Calculated properties

Compound; Symmetry; Case; Method; Remark; Result
amorphous TiN with one added P atom; -; relaxed from the largest voids, site-averaged; r2SCAN; a learned potential made the glass; "Bader charge of P at the saddle point of the lowest-barrier hop -1.33 e; Bader atomic volume of P at the saddle point of the lowest-barrier jump 23.6 Å3; P magmom at the transition state of the easiest hop 0.0 μ_B; distance between P and the closest neighboring atom at the saddle point of the lowest-barrier jump 2.25 angstrom"
ZnEt2 adsorbed on hydroxylated anatase TiO2(001), with 4.7 terminal OH per nm²; -; molecular adsorption, coverage 0.78 nm⁻²; HSE06-D3//r²SCAN+rVV10; "not checked against measurements; the real surface's reconstruction is left out"; adsorption energy E_ads (negative = exothermic) -0.77 eV
hydroxylated m-HfO2(-111) surface (OH coverage: 2.3 nm⁻² terminal, 2.3 nm⁻² bridging); -; band of the umbrella of CH3 bonded to N (2 modes per cell) at the reacting site after the step O-H* + SiMe2(NMe2)2 → O-SiMe2(NMe2)* + HNMe2, A_cell = 1.3 nm²; PBEsol; "not checked against measurements; the product may have lower forms"; surface-normal component of the infrared intensity per cell 0.8 km/mol
NiAl (nickel monoaluminide); Pm-3m, #221; freestanding 1.29-nm-thick (100)-oriented thin film, thickness 9 atomic layers, two Al-terminated surfaces, plus an ordered top-side N adlayer, areal density 6.1 at./nm², T = 300 K, I ∥ [010]; RPBE on rescaled r²SCAN geometries; not checked against measurements; "ballistic conductance per unit width 13.7 G₀/nm; ballistic conductance per unit cross-sectional area 0.812 ×10¹⁵ S/m²; area-normalized ballistic conductance relative to bulk 0.841; ratio of electrical conductivity to that of the bulk for a common constant relaxation time 0.706; ballistic conductance normalised by that of the bare film for the same transport direction 0.850"
the reaction RuOF* → RuO* + F* on Ru(0001) precovered with 23.6 B per nm²; -; 1.02 nm² cell; RPBE//rev-vdW-DF2; "this method puts whole depositions too far uphill; a pose with a barely broken bond is lower; an adsorbed state may be short-lived; the surface itself rearranges; the layer rearranges into a lower form than its reference; the layer has a lower arrangement that the search missed; the search may have missed a lower arrangement of the layer"; surface reaction energy ΔE, each adsorbate in its own cell -1.10 eV
polar orthorhombic (Pca21) ZrO2 with N on 1.56% of the anion sites and F on 1.56% of the anion sites; -; stress-free, Zr32O62NF cell, single domain, axis 1 the long one and 3 along the polarization as counted from fluorite; PBEsol; not checked against measurements; "33 component of the piezoelectric strain tensor d -2.1 pm/V; 31 component of the piezoelectric strain tensor d -2.3 pm/V; 32 component of the piezoelectric strain tensor d -3.0 pm/V; 15 component of the piezoelectric strain tensor d -3.1 pm/V; 24 component of the piezoelectric strain tensor d 9.2 pm/V; d33,f (clamped film, along c) -3.80 pm/V"
InGaZnO4 (R3m) doped with silicon to 4.9×10²⁰ atoms/cm³ (4% of the indium sites); -; Ga and Zn ordered into separate layers, periodic impurities in the neutral charge state, lattice vectors from r2SCAN before doping, SOC off; r2SCAN; not checked against measurements; Fermi level position with respect to the conduction band edge (EF − Ec) 0.785 eV
gas-phase dissociative ionization e⁻ + AuMe3(PMe3) → AuMe2(PMe3) + CH3⁺ + 2 e⁻; -; -; r²SCAN-D4//ωB97X-D3(BJ); not checked against measurements; minimum energy thermochemically required for the reaction at 0 K 12.42 eV
Cu2O(100) with 5.6 bridging OH per nm² (a model of copper's native oxide); -; "HfCl4 adsorbed on a full inhibitor layer of ethanol (bound by EtOH + OH* → C2H5O* + H2O; 5.6 per nm²), 1.43 nm² cell, gas at 10 Pa"; transition-state theory on optB88-vdW//r²SCAN+rVV10; "not checked against measurements; with estimated vibrations"; log10 of the equilibrium fractional coverage by the intact molecule at 250 °C, ignoring reactions -9.0
gas-phase dissociation Ga(OEt)3⁻ → Ga(OEt)2 + OEt⁻; -; -; ωB97M-V//ωB97X-D3(BJ); not checked against measurements; reaction energy for dissociation at 0 K 2.90 eV
free pair of neutral xenon and osmium atoms; -; b = 0 trajectory on the lowest electronic state found, as a function of relative translational energy; scalar-relativistic CCSD(T); "not checked against measurements; lacks spin-orbit coupling, which matters here"; "distance of closest approach r0 at E = 1 eV 2.497 angstrom; distance of closest approach r0 at E = 10 eV 1.847 angstrom; distance of closest approach r0 at E = 30 eV 1.578 angstrom; distance of closest approach r0 at E = 100 eV 1.286 angstrom"
Co(0001) clean surface; -; reaction MoO2Cl2 → MoO2Cl* + Cl* (dissociative adsorption), lateral cell area of 0.84 nm²; RPBE//r²SCAN+rVV10; not checked against measurements; "adsorption energy prior to reaction, negative for binding -0.29 eV; energy of reaction, from isolated reactants to product -0.47 eV; reaction energy relative to the separated reactants, product at the best site found -1.00 eV"
a Ge vacancy near the interface of pseudomorphic Si0.5Ge0.5 on Si(001); -; 7.8 Å into the Si0.5Ge0.5 from interface 1, at a site bonded to 2 Ge + 2 Si, Fermi level at the VBM of Si0.5Ge0.5, against Ge; HSE06; "one site in one model; a nearby site is lower; a lower state of another sort isn't counted; not checked against measurements"; "ΔHf (q = 0) 3.23 eV; ΔHf (q = -1) 3.57 eV"
O-site N dopant in amorphous InGaZnO (In/Ga/Zn = 5/1/6); -; O site, d(In–O) = 2.14, 2.20, 2.21 Å in the defect-free cell, EF = E_CBM, chemical potentials from ½N2 and ½O2; HSE06; "a learned potential made the glass; not checked against measurements, and a related check on crystals missed; a single hole may be bound too weakly; one site in one model"; charged-state formation energy (q = 0) 4.89 eV
Sc solutes at the symmetric Σ11 (113)[1-10] tilt boundary in fcc Rh; -; on Rh sites, solute coverage 1.19 atoms/nm²; LAK + Landauer transport; "the same calculation in r2SCAN missed its lab check on pure metals' clean boundaries; may not be converged"; "ΔRA relative to the clean boundary 0.066 fΩ m²; specific resistance (resistance × area) 0.252 fΩ m²; mean reflection coefficient for electrons 37.5 %; Landauer conductance per unit cross-sectional area 1.486 ×10¹⁵ S/m²"
gaseous In(CH2SiMe3)Cl2⁻; -; doublet, anion of: dichloro(trimethylsilylmethyl)indium; ωB97X-D3(BJ); -; zero-point vibrational energy 3.795 eV